Relaxed structures from a DFT study of the etch step HBr(g) → Br (on 1 Zr) + H (on 1 O) (HBr splitting its H-Br bond, starting over Zr and O) on hydroxylated monoclinic ZrO2(-111), with 2.3 terminal OH, 2.3 bridging OH and 2.3 H2O per nm²

They can include metastable forms, forms that only their symmetry keeps from distorting, and reference structures, such as a clean host or a free molecule. Many lattices were held, and may come from another functional. Learned potentials proposed many of the starting structures, and made any amorphous part.

A slab (1 Br, 25 H, 84 O and 36 Zr atoms), relaxed in r2SCAN+rVV10 with the first 54 atoms held:
146
Lattice="11.9703 0 0 -4.9808 11.1149 0 0 0 27.5" pbc="T T F"
H 5.86 0.413 6.001
H 0.212 4.119 6
H 6.529 7.819 6
H 2.756 1.686 6.136
H 9.077 5.382 6.142
H 3.428 9.094 6.138
O 3.111 2.58 6.241
H 2.304 3.185 6.204
O -2.541 6.278 6.242
H 8.622 6.88 6.203
O 3.781 9.988 6.242
H 2.974 10.592 6.203
O 6.649 0.411 6.551
O 0.999 4.117 6.552
O 7.317 7.815 6.551
H 7.423 2.475 6.791
H 1.771 6.178 6.792
H -3.879 9.885 6.791
O 7.936 3.178 7.227
O 2.284 6.882 7.227
O -3.366 10.587 7.227
O 10.723 0.509 7.805
O 5.073 4.215 7.805
O -0.578 7.92 7.805
O 4.259 0.51 7.94
O -1.391 4.214 7.941
O 4.928 7.92 7.941
Zr 9.599 2.321 8.351
Zr 3.822 2.596 8.441
Zr 3.948 6.026 8.35
Zr -1.828 6.301 8.441
Zr -1.702 9.731 8.35
Zr 4.492 10.006 8.441
O 8.315 0.715 8.514
O 2.665 4.42 8.515
O -2.986 8.125 8.513
Zr 6.312 0.16 8.611
O 1.773 2 8.565
Zr 0.662 3.865 8.612
O 8.094 5.705 8.568
Zr 6.982 7.569 8.611
O 2.442 9.41 8.565
Zr 0.514 0.441 8.912
Zr 6.833 4.146 8.912
Zr 1.183 7.851 8.911
O 5.869 2.146 9.228
O 0.219 5.851 9.228
O 6.539 9.556 9.228
O -0.573 2.288 9.497
O 5.747 5.994 9.497
O 0.096 9.698 9.497
O 8.567 3.174 9.825
O 2.917 6.88 9.825
O -2.733 10.584 9.825
O 3.772 2.893 10.494
O -1.879 6.6 10.495
O 4.441 10.3 10.494
O 6.674 0.198 10.877
O 1.024 3.904 10.88
O 7.343 7.61 10.881
O 0.222 0.332 11.048
O 6.541 4.041 11.05
O 0.891 7.743 11.049
Zr 5.52 2.043 11.398
Zr -0.135 5.749 11.401
Zr 6.188 9.451 11.4
O 4.249 0.457 11.659
Zr -0.255 2.343 11.66
O -1.4 4.162 11.661
Zr 6.062 6.053 11.673
O 4.918 7.866 11.661
Zr 0.412 9.754 11.659
O 9.736 1.735 11.836
Zr 8.589 3.557 11.844
O 4.085 5.44 11.844
Zr 2.939 7.259 11.849
O -1.566 9.146 11.838
Zr -2.712 10.964 11.847
Zr 8.47 0.149 12.075
Zr 2.821 3.851 12.078
Zr -2.832 7.56 12.08
O 1.788 1.855 12.448
O 8.109 5.566 12.445
O 2.455 9.267 12.447
O 7.31 1.998 12.608
O 1.662 5.703 12.615
O -3.993 9.405 12.619
O 4.567 2.999 12.984
O -1.081 6.711 12.987
O 5.24 10.413 12.985
O -0.251 2.685 13.693
O 6.068 6.404 13.708
O 0.414 10.103 13.692
O 8.917 3.605 13.999
O 3.269 7.318 14.018
O -2.392 11.016 14.007
O 8.114 0.05 14.227
O 2.461 3.737 14.235
O -3.181 7.45 14.241
Zr 1.501 1.748 14.592
Zr 7.826 5.452 14.583
Zr 2.163 9.165 14.585
O 0.248 0.182 14.947
Zr 7.672 2.022 14.861
O 6.57 3.884 14.93
O 0.015 5.17 14.946
Zr 2.025 5.723 14.86
O 0.92 7.593 14.945
Zr -3.634 9.428 14.876
O 5.663 1.463 14.956
Zr 4.512 3.294 15.028
Zr -1.133 7.001 15.034
O 6.328 8.872 14.981
Zr 5.183 10.719 15.027
Zr -1.269 3.578 15.165
Zr 5.045 7.283 15.207
Zr -0.607 10.986 15.168
O 4.071 5.358 15.533
O 9.718 1.676 15.557
O -1.583 9.085 15.561
O 3.262 1.684 15.703
O -2.381 5.386 15.694
O 3.92 9.132 15.682
O 0.406 2.731 16.275
O 6.763 6.392 16.267
O 1.074 10.143 16.277
H 0.922 3.447 16.694
H 7.263 7.103 16.71
H 1.587 10.867 16.685
O 7.323 1.73 16.925
O 1.667 5.422 16.919
O -3.977 9.153 16.939
O 5.259 3.346 17.241
H 5.675 4.222 17.235
O -0.423 6.992 17.245
O 5.882 10.71 17.249
H 11.225 0.488 17.349
H 6.038 2.705 17.277
H 0.38 6.378 17.271
H -0.055 7.882 17.349
H 6.686 10.1 17.283
H 8.12 1.719 17.465
H 2.46 5.457 17.465
H -3.18 9.156 17.481
Br 4.402 7.673 18.238
H 4.963 6.517 18.86

A slab (1 Br, 25 H, 84 O and 36 Zr atoms), relaxed in r2SCAN+rVV10 with the first 54 atoms held:
146
Lattice="11.9703 0 0 -4.9808 11.1149 0 0 0 27.5" pbc="T T F"
H 5.86 0.413 6.001
H 0.212 4.119 6
H 6.529 7.819 6
H 2.756 1.686 6.136
H 9.077 5.382 6.142
H 3.428 9.094 6.138
O 3.111 2.58 6.241
H 2.304 3.185 6.204
O -2.541 6.278 6.242
H 8.622 6.88 6.203
O 3.781 9.988 6.242
H 2.974 10.592 6.203
O 6.649 0.411 6.551
O 0.999 4.117 6.552
O 7.317 7.815 6.551
H 7.423 2.475 6.791
H 1.771 6.178 6.792
H -3.879 9.885 6.791
O 7.936 3.178 7.227
O 2.284 6.882 7.227
O -3.366 10.587 7.227
O 10.723 0.509 7.805
O 5.073 4.215 7.805
O -0.578 7.92 7.805
O 4.259 0.51 7.94
O -1.391 4.214 7.941
O 4.928 7.92 7.941
Zr 9.599 2.321 8.351
Zr 3.822 2.596 8.441
Zr 3.948 6.026 8.35
Zr -1.828 6.301 8.441
Zr -1.702 9.731 8.35
Zr 4.492 10.006 8.441
O 8.315 0.715 8.514
O 2.665 4.42 8.515
O -2.986 8.125 8.513
Zr 6.312 0.16 8.611
O 1.773 2 8.565
Zr 0.662 3.865 8.612
O 8.094 5.705 8.568
Zr 6.982 7.569 8.611
O 2.442 9.41 8.565
Zr 0.514 0.441 8.912
Zr 6.833 4.146 8.912
Zr 1.183 7.851 8.911
O 5.869 2.146 9.228
O 0.219 5.851 9.228
O 6.539 9.556 9.228
O -0.573 2.288 9.497
O 5.747 5.994 9.497
O 0.096 9.698 9.497
O 8.567 3.174 9.825
O 2.917 6.88 9.825
O -2.733 10.584 9.825
O 3.772 2.895 10.492
O -1.88 6.607 10.49
O 4.441 10.293 10.488
O 6.679 0.187 10.874
O 1.028 3.908 10.879
O 7.334 7.609 10.886
O 0.224 0.338 11.046
O 0.894 7.741 11.049
O 6.539 4.047 11.052
Zr 5.527 2.036 11.383
Zr -0.139 5.752 11.397
Zr 6.191 9.453 11.397
O 4.255 0.453 11.645
O -1.406 4.164 11.632
Zr -0.258 2.348 11.655
Zr 6.056 6.062 11.709
O 4.917 7.863 11.684
Zr 0.415 9.747 11.659
O 9.739 1.738 11.845
Zr 8.584 3.567 11.836
O -1.561 9.146 11.839
Zr -2.709 10.967 11.842
O 4.083 5.434 11.852
Zr 2.944 7.248 11.861
Zr 8.475 0.148 12.063
Zr 2.817 3.851 12.077
Zr -2.836 7.567 12.075
O 1.796 1.864 12.445
O 8.095 5.579 12.445
O 2.468 9.246 12.46
O 7.31 2.004 12.593
O 1.656 5.706 12.621
O -3.989 9.411 12.602
O 4.571 2.977 12.97
O -1.098 6.694 12.978
O 5.237 10.403 12.969
O -0.228 2.749 13.677
O 0.424 10.103 13.685
O 6.036 6.389 13.768
O 8.918 3.617 13.979
O -2.371 11.011 13.994
O 3.296 7.268 14.102
O 8.119 0.07 14.196
O 2.508 3.765 14.245
O -3.184 7.473 14.235
Zr 1.505 1.759 14.574
Zr 7.808 5.455 14.577
Zr 2.174 9.162 14.588
O 0.234 0.223 14.796
Zr 7.687 2.021 14.842
O 5.676 1.421 14.927
O 6.576 3.842 14.934
Zr 1.964 5.736 14.875
O 0.897 7.601 14.887
Zr -3.607 9.464 14.873
Zr 4.559 3.179 14.999
O 0.012 5.182 14.95
Zr -1.158 7.014 15.024
O 6.361 8.929 15.032
Zr 5.188 10.778 15.007
Zr -1.281 3.593 15.15
Zr -0.602 10.945 15.174
Zr 5.089 7.419 15.322
O 9.716 1.716 15.533
O -1.563 9.065 15.537
O 3.943 9.213 15.627
O 3.274 1.649 15.683
O 4.091 5.265 15.662
O -2.387 5.384 15.681
O 6.82 6.398 16.204
O 0.39 2.706 16.264
O 1.085 10.12 16.266
H 4.131 5.368 16.633
H 1.605 10.835 16.687
H 0.906 3.364 16.76
O 7.326 1.626 16.892
O 1.656 5.554 16.937
O -3.826 9.682 16.92
H 7.148 6.675 17.064
H 0.351 6.407 17.235
O -0.472 7.01 17.214
O 5.898 10.912 17.184
H 11.157 0.722 17.262
H 6.034 2.521 17.264
O 5.225 3.133 17.255
H 6.761 10.385 17.264
H -0.127 7.902 17.363
H 8.1 1.606 17.464
H -3.092 9.531 17.519
H 5.568 3.983 17.564
H 2.337 5.847 17.563
Br 4.425 7.182 18.023

A slab (1 Br, 25 H, 84 O and 36 Zr atoms), relaxed in r2SCAN+rVV10 with the first 54 atoms held:
146
Lattice="11.9703 0 0 -4.9808 11.1149 0 0 0 27.5" pbc="T T F"
H 5.86 0.413 6.001
H 0.212 4.119 6
H 6.529 7.819 6
H 2.756 1.686 6.136
H 9.077 5.382 6.142
H 3.428 9.094 6.138
O 3.111 2.58 6.241
H 2.304 3.185 6.204
O -2.541 6.278 6.242
H 8.622 6.88 6.203
O 3.781 9.988 6.242
H 2.974 10.592 6.203
O 6.649 0.411 6.551
O 0.999 4.117 6.552
O 7.317 7.815 6.551
H 7.423 2.475 6.791
H 1.771 6.178 6.792
H -3.879 9.885 6.791
O 7.936 3.178 7.227
O 2.284 6.882 7.227
O -3.366 10.587 7.227
O 10.723 0.509 7.805
O 5.073 4.215 7.805
O -0.578 7.92 7.805
O 4.259 0.51 7.94
O -1.391 4.214 7.941
O 4.928 7.92 7.941
Zr 9.599 2.321 8.351
Zr 3.822 2.596 8.441
Zr 3.948 6.026 8.35
Zr -1.828 6.301 8.441
Zr -1.702 9.731 8.35
Zr 4.492 10.006 8.441
O 8.315 0.715 8.514
O 2.665 4.42 8.515
O -2.986 8.125 8.513
Zr 6.312 0.16 8.611
O 1.773 2 8.565
Zr 0.662 3.865 8.612
O 8.094 5.705 8.568
Zr 6.982 7.569 8.611
O 2.442 9.41 8.565
Zr 0.514 0.441 8.912
Zr 6.833 4.146 8.912
Zr 1.183 7.851 8.911
O 5.869 2.146 9.228
O 0.219 5.851 9.228
O 6.539 9.556 9.228
O -0.573 2.288 9.497
O 5.747 5.994 9.497
O 0.096 9.698 9.497
O 8.567 3.174 9.825
O 2.917 6.88 9.825
O -2.733 10.584 9.825
O 3.771 2.896 10.491
O -1.879 6.607 10.492
O 4.443 10.299 10.487
O 6.679 0.186 10.874
O 1.027 3.908 10.878
O 7.336 7.61 10.887
O 0.224 0.339 11.047
O 0.893 7.74 11.05
O 6.539 4.048 11.051
Zr 5.527 2.034 11.38
Zr -0.138 5.752 11.397
Zr 6.19 9.453 11.397
O 4.255 0.452 11.645
O -1.408 4.164 11.631
Zr -0.258 2.348 11.656
Zr 6.058 6.064 11.71
O 4.916 7.861 11.673
Zr 0.414 9.745 11.66
Zr 8.582 3.57 11.837
O -1.563 9.146 11.841
Zr -2.709 10.969 11.839
O 9.74 1.738 11.856
O 4.086 5.433 11.859
Zr 2.945 7.247 11.862
Zr 8.474 0.147 12.064
Zr 2.814 3.853 12.076
Zr -2.836 7.565 12.079
O 1.797 1.867 12.446
O 8.093 5.578 12.449
O 2.468 9.244 12.46
O 7.308 2.007 12.593
O 1.657 5.705 12.622
O -3.987 9.414 12.605
O 4.572 2.978 12.963
O -1.096 6.689 12.981
O 5.227 10.385 12.97
O -0.223 2.765 13.673
O 0.422 10.091 13.687
O 6.051 6.415 13.767
O 8.9 3.621 13.981
O -2.364 11.021 13.992
O 3.303 7.268 14.105
O 8.117 0.071 14.197
O 2.513 3.765 14.248
O -3.185 7.474 14.236
Zr 1.503 1.759 14.577
Zr 7.801 5.459 14.59
Zr 2.177 9.159 14.586
O 0.22 0.233 14.734
Zr 7.681 2.022 14.84
O 5.673 1.408 14.9
Zr 1.977 5.737 14.888
O 0.906 7.596 14.893
Zr -3.601 9.476 14.863
Zr 4.562 3.178 14.983
O 6.568 3.84 14.98
O 0.024 5.178 14.967
Zr -1.153 7.008 15.024
Zr 5.188 10.784 15.006
Zr -1.285 3.597 15.143
O 6.378 8.943 15.075
Zr -0.606 10.938 15.173
Zr 5.094 7.426 15.334
O 9.707 1.723 15.531
O -1.556 9.046 15.521
O 3.945 9.219 15.626
O 3.273 1.655 15.701
O 4.115 5.265 15.659
O -2.382 5.379 15.677
O 6.844 6.438 16.205
O 0.378 2.702 16.266
O 1.082 10.121 16.272
H 4.239 5.285 16.627
H 1.609 10.831 16.689
H 0.889 3.368 16.756
O 7.309 1.669 16.902
O 1.683 5.556 16.949
O -3.687 10.027 16.864
H 6.851 6.241 17.147
H 11.112 0.807 17.228
O 5.167 3.078 17.248
H 0.367 6.411 17.243
O -0.455 7.011 17.217
H 6.839 10.53 17.219
O 5.927 10.976 17.164
H 6.042 2.554 17.258
H -0.107 7.905 17.356
H 8.082 1.682 17.475
H 2.382 5.863 17.549
H -3.106 9.584 17.488
H 4.536 2.558 17.76
Br 4.439 7.214 18.018

A slab (1 Br, 25 H, 84 O and 36 Zr atoms), relaxed in r2SCAN+rVV10 with the first 54 atoms held:
146
Lattice="11.9703 0 0 -4.9808 11.1149 0 0 0 27.5" pbc="T T F"
H 5.86 0.413 6.001
H 0.212 4.119 6
H 6.529 7.819 6
H 2.756 1.686 6.136
H 9.077 5.382 6.142
H 3.428 9.094 6.138
O 3.111 2.58 6.241
H 2.304 3.185 6.204
O -2.541 6.278 6.242
H 8.622 6.88 6.203
O 3.781 9.988 6.242
H 2.974 10.592 6.203
O 6.649 0.411 6.551
O 0.999 4.117 6.552
O 7.317 7.815 6.551
H 7.423 2.475 6.791
H 1.771 6.178 6.792
H -3.879 9.885 6.791
O 7.936 3.178 7.227
O 2.284 6.882 7.227
O -3.366 10.587 7.227
O 10.723 0.509 7.805
O 5.073 4.215 7.805
O -0.578 7.92 7.805
O 4.259 0.51 7.94
O -1.391 4.214 7.941
O 4.928 7.92 7.941
Zr 9.599 2.321 8.351
Zr 3.822 2.596 8.441
Zr 3.948 6.026 8.35
Zr -1.828 6.301 8.441
Zr -1.702 9.731 8.35
Zr 4.492 10.006 8.441
O 8.315 0.715 8.514
O 2.665 4.42 8.515
O -2.986 8.125 8.513
Zr 6.312 0.16 8.611
O 1.773 2 8.565
Zr 0.662 3.865 8.612
O 8.094 5.705 8.568
Zr 6.982 7.569 8.611
O 2.442 9.41 8.565
Zr 0.514 0.441 8.912
Zr 6.833 4.146 8.912
Zr 1.183 7.851 8.911
O 5.869 2.146 9.228
O 0.219 5.851 9.228
O 6.539 9.556 9.228
O -0.573 2.288 9.497
O 5.747 5.994 9.497
O 0.096 9.698 9.497
O 8.567 3.174 9.825
O 2.917 6.88 9.825
O -2.733 10.584 9.825
O 3.773 2.9 10.492
O -1.878 6.611 10.49
O 4.442 10.298 10.487
O 6.679 0.188 10.873
O 1.028 3.908 10.879
O 7.335 7.609 10.886
O 0.224 0.339 11.047
O 6.539 4.047 11.052
O 0.893 7.741 11.05
Zr 5.526 2.036 11.383
Zr -0.138 5.752 11.396
Zr 6.19 9.453 11.397
O 4.253 0.453 11.638
O -1.407 4.163 11.624
Zr -0.257 2.349 11.655
Zr 6.057 6.063 11.709
O 4.916 7.861 11.675
Zr 0.415 9.748 11.66
Zr 8.584 3.568 11.836
O -1.56 9.146 11.845
Zr -2.709 10.969 11.84
O 9.741 1.737 11.854
O 4.085 5.434 11.859
Zr 2.944 7.249 11.861
Zr 8.474 0.147 12.063
Zr 2.816 3.852 12.079
Zr -2.835 7.567 12.074
O 1.797 1.867 12.444
O 8.095 5.579 12.443
O 2.468 9.247 12.458
O 7.31 2.004 12.594
O 1.656 5.706 12.622
O -3.988 9.413 12.602
O 4.569 2.973 12.972
O -1.101 6.681 12.98
O 5.229 10.388 12.971
O -0.219 2.771 13.674
O 0.429 10.118 13.683
O 6.044 6.405 13.768
O 8.92 3.622 13.976
O -2.367 11.017 13.99
O 3.303 7.273 14.102
O 8.119 0.071 14.198
O -3.182 7.477 14.234
O 2.51 3.77 14.251
Zr 1.507 1.76 14.572
Zr 7.813 5.458 14.575
Zr 2.176 9.165 14.585
O 0.224 0.229 14.751
Zr 7.687 2.024 14.84
O 5.678 1.423 14.938
O 6.577 3.845 14.928
Zr 1.972 5.744 14.878
O 0.896 7.607 14.861
Zr -3.601 9.475 14.864
Zr 4.56 3.181 15
O 0.022 5.185 14.981
Zr -1.154 7.017 15.023
Zr 5.188 10.781 15.008
Zr -1.28 3.598 15.148
O 6.372 8.938 15.061
Zr -0.603 10.948 15.177
Zr 5.097 7.423 15.326
O 9.717 1.721 15.526
O -1.558 9.061 15.525
O 3.944 9.213 15.633
O 3.274 1.652 15.682
O 4.098 5.271 15.665
O -2.387 5.385 15.682
O 6.83 6.401 16.199
O 0.38 2.688 16.267
O 1.083 10.115 16.268
H 4.133 5.365 16.637
H 1.603 10.828 16.691
H 0.9 3.32 16.788
O 7.333 1.638 16.894
O 1.691 5.646 16.945
O -3.752 9.869 16.891
H 7.102 6.584 17.102
H 11.149 0.782 17.227
H 0.378 6.46 17.233
O -0.46 7.046 17.208
H 6.804 10.471 17.246
O 5.919 10.961 17.172
H 6.04 2.525 17.264
O 5.225 3.131 17.258
H -0.132 7.947 17.344
H 8.108 1.617 17.465
H -3.073 9.584 17.506
H 5.555 3.978 17.587
H 2.375 5.957 17.56
Br 4.483 7.181 18.041

A slab (1 Br, 25 H, 84 O and 36 Zr atoms), relaxed in r2SCAN+rVV10 with the first 54 atoms held:
146
Lattice="11.9703 0 0 -4.9808 11.1149 0 0 0 27.5" pbc="T T F"
H 5.86 0.413 6.001
H 0.212 4.119 6
H 6.529 7.819 6
H 2.756 1.686 6.136
H 9.077 5.382 6.142
H 3.428 9.094 6.138
O 3.111 2.58 6.241
H 2.304 3.185 6.204
O -2.541 6.278 6.242
H 8.622 6.88 6.203
O 3.781 9.988 6.242
H 2.974 10.592 6.203
O 6.649 0.411 6.551
O 0.999 4.117 6.552
O 7.317 7.815 6.551
H 7.423 2.475 6.791
H 1.771 6.178 6.792
H -3.879 9.885 6.791
O 7.936 3.178 7.227
O 2.284 6.882 7.227
O -3.366 10.587 7.227
O 10.723 0.509 7.805
O 5.073 4.215 7.805
O -0.578 7.92 7.805
O 4.259 0.51 7.94
O -1.391 4.214 7.941
O 4.928 7.92 7.941
Zr 9.599 2.321 8.351
Zr 3.822 2.596 8.441
Zr 3.948 6.026 8.35
Zr -1.828 6.301 8.441
Zr -1.702 9.731 8.35
Zr 4.492 10.006 8.441
O 8.315 0.715 8.514
O 2.665 4.42 8.515
O -2.986 8.125 8.513
Zr 6.312 0.16 8.611
O 1.773 2 8.565
Zr 0.662 3.865 8.612
O 8.094 5.705 8.568
Zr 6.982 7.569 8.611
O 2.442 9.41 8.565
Zr 0.514 0.441 8.912
Zr 6.833 4.146 8.912
Zr 1.183 7.851 8.911
O 5.869 2.146 9.228
O 0.219 5.851 9.228
O 6.539 9.556 9.228
O -0.573 2.288 9.497
O 5.747 5.994 9.497
O 0.096 9.698 9.497
O 8.567 3.174 9.825
O 2.917 6.88 9.825
O -2.733 10.584 9.825
O 3.775 2.906 10.49
O -1.87 6.611 10.492
O 4.437 10.294 10.488
O 6.671 0.196 10.87
O 1.031 3.917 10.885
O 7.342 7.608 10.881
O 0.218 0.33 11.047
O 0.89 7.744 11.044
O 6.539 4.041 11.053
Zr 5.519 2.044 11.393
Zr -0.132 5.756 11.402
Zr 6.193 9.45 11.394
O 4.244 0.455 11.649
O -1.402 4.16 11.626
Zr 0.403 9.755 11.647
Zr -0.252 2.349 11.654
Zr 6.066 6.057 11.698
O 4.923 7.861 11.66
O 9.745 1.726 11.847
Zr 8.593 3.555 11.838
O -1.568 9.144 11.844
Zr -2.717 10.961 11.845
O 4.093 5.451 11.874
Zr 2.952 7.271 11.852
Zr 8.469 0.143 12.063
Zr 2.823 3.859 12.079
Zr -2.834 7.558 12.08
O 1.795 1.857 12.429
O 8.117 5.566 12.424
O 2.434 9.271 12.441
O 7.314 1.988 12.6
O 1.683 5.735 12.623
O -4 9.402 12.615
O 4.558 2.985 12.971
O -1.095 6.68 12.987
O 5.22 10.376 12.975
O -0.231 2.745 13.672
O 0.401 10.109 13.691
O 6.099 6.408 13.75
O 8.938 3.608 13.98
O -2.401 11.011 14.006
O 3.325 7.43 14.106
O 8.133 0.032 14.22
O 2.443 3.734 14.225
O -3.185 7.46 14.238
Zr 1.513 1.764 14.565
Zr 7.854 5.43 14.562
Zr 2.094 9.192 14.563
O 0.204 0.215 14.763
Zr 7.666 2.02 14.849
O 5.664 1.433 14.943
O 6.582 3.845 14.885
Zr 2.054 5.744 14.866
O 0.901 7.613 14.856
Zr -3.646 9.437 14.876
Zr 4.522 3.285 15.013
O 0.053 5.178 14.995
Zr -1.135 7.011 15.036
Zr 5.228 10.804 14.998
O 6.281 8.909 15.091
Zr -1.249 3.606 15.155
Zr -0.635 10.994 15.183
Zr 5.089 7.227 15.327
O 4.092 5.309 15.424
O 9.722 1.702 15.53
O -1.582 9.06 15.529
O 3.256 1.68 15.685
O -2.363 5.379 15.686
O 3.832 9.261 15.896
O 6.858 6.322 16.203
O 0.387 2.675 16.269
O 1.045 10.142 16.281
H 1.554 10.875 16.683
H 0.922 3.314 16.768
O 7.322 1.715 16.909
O 1.757 5.654 16.917
H 3.845 9.151 16.866
O -3.804 9.807 16.905
H 7.12 6.53 17.104
O 5.174 3.245 17.225
H 0.453 6.473 17.233
O -0.404 7.034 17.21
O 5.876 10.894 17.198
H 11.08 0.716 17.308
H 6.016 2.699 17.277
H 6.77 10.411 17.267
H -0.11 7.943 17.363
H 8.109 1.71 17.465
H 5.394 4.146 17.502
H 2.531 5.842 17.471
H -3.097 9.567 17.508
Br 4.555 7.24 18.066
